{"formula": "rock salt AgCl", "sg": "Fm-3m", "case": "-0.8% uniaxial strain along [001]", "xc": "MACE-MPA-0 (machine-learned potential)", "E_strain [meV/atom]": 0.045, "axial stress under uniaxial loading (tensile positive) [GPa]": -0.083}
{"formula": "CdZnTe2", "sg": "P-4m2", "case": "-1% biaxial strain in the (001) plane", "xc": "SevenNet-0 (machine-learned potential)", "E_strain [meV/atom]": 0.608, "average of the two in-plane principal stresses (tension taken as positive) [GPa]": -0.328}
{"formula": "Hg4SSe3", "sg": "P3m1", "case": "-1.2% biaxial strain in the (0001) plane", "xc": "PBEsol", "E_strain [meV/atom]": 2.203, "average of the two in-plane principal stresses (tension taken as positive) [GPa]": -1.024}
{"formula": "Pb5CdTe6", "sg": "C2/m", "case": "+2% uniaxial strain along [100], other dimensions held", "xc": "PET-MAD-S 1.6 (machine-learned potential)", "E_strain [meV/atom]": 2.607, "axial stress under uniaxial loading (tensile positive) [GPa]": 1.200}
{"formula": "Ba2ZrTiO6", "sg": "P4mm", "case": "+3% biaxial strain in the (110) plane", "xc": "PET-OMAD-S (machine-learned potential)", "E_strain [meV/atom]": 20.50, "average of the two in-plane principal stresses (tension taken as positive) [GPa]": 7.279}
{"formula": "Hg4Zn4S3Te5", "sg": "P3m1", "case": "+3.6% uniaxial strain along [1-100], other dimensions held", "xc": "PBEsol", "E_strain [meV/atom]": 6.549, "axial stress under uniaxial loading (tensile positive) [GPa]": 2.073}
{"formula": "Zn3S2Se", "sg": "P3m1", "case": "+4.5% biaxial strain in the (0001) plane, other dimensions held", "xc": "PET-OMAD-S (machine-learned potential)", "E_strain [meV/atom]": 39.40, "average of the two in-plane principal stresses (tension taken as positive) [GPa]": 6.280}
{"formula": "Al2SeS", "sg": "P-6m2", "case": "+1.6% biaxial strain in the (0001) plane", "xc": "r2SCAN+D4", "E_strain [meV/atom]": 4.822, "average of the two in-plane principal stresses (tension taken as positive) [GPa]": 2.050}
{"formula": "W3MoO12", "sg": "Amm2", "case": "-1.2% uniaxial strain along [010]", "xc": "PET-MAD-S 1.6 (machine-learned potential)", "E_strain [meV/atom]": 1.317, "axial stress under uniaxial loading (tensile positive) [GPa]": -2.514}
{"formula": "FeCo3", "sg": "Pmmm", "case": "-1% uniaxial strain along [010]", "xc": "EAM (force field)", "E_strain [meV/atom]": 0.356, "axial stress under uniaxial loading (tensile positive) [GPa]": -0.574}
{"formula": "Fe2AsCl", "case": "sheet, +1.6% uniaxial strain along a shortest lattice vector, other dimensions held", "xc": "PET-OMat-S (machine-learned potential)", "E_strain [meV/atom]": 1.058, "uniaxial stress (tension positive) [N/m]": 0.687}
{"formula": "GeSi7", "sg": "Amm2", "case": "+1% biaxial strain in the (100) plane", "xc": "PET-MAD-S 1.6 (machine-learned potential)", "E_strain [meV/atom]": 2.361, "average of the two in-plane principal stresses (tension taken as positive) [GPa]": 1.815}
{"formula": "Zr2V2WRe", "sg": "C2/m", "case": "+3% shear strain between [010] and [100]", "xc": "PET-OMAD-S (machine-learned potential)", "E_strain [meV/atom]": 2.189, "τ [GPa]": 1.445}
{"formula": "Ge5Si2C", "sg": "P3m1", "case": "-1.5% uniaxial strain along [11-20]", "xc": "PBEsol", "E_strain [meV/atom]": 1.997, "axial stress under uniaxial loading (tensile positive) [GPa]": -2.125}
{"formula": "WMoSe4", "case": "sheet, +1.6% uniaxial strain along a shortest lattice vector", "xc": "Stillinger-Weber (force field)", "E_strain [meV/atom]": 2.769, "uniaxial stress (tension positive) [N/m]": 1.767}
{"formula": "orthorhombic CaHfO3", "sg": "Pnma", "case": "+1.5% biaxial strain in the (100) plane, other dimensions held", "xc": "PBE", "remark": "doubtful: it includes the strain energy of another functional's geometry", "E_strain [meV/atom]": -14.81}